First-principles data

Compound	Symmetry	Theory	Remark	Result
Ag2CdSiSe4	I-42m	SevenNet-l3i5+D3(BJ) (machine-learned potential)	-	lowest zone-centre optic mode frequency (negative when imaginary) 19.61 cm⁻¹
orthorhombic ZrTiV2N4	Pmmm, #47	SevenNet-l3i5 (machine-learned potential)	without LO-TO splitting	highest optical phonon frequency at Γ 547 cm⁻¹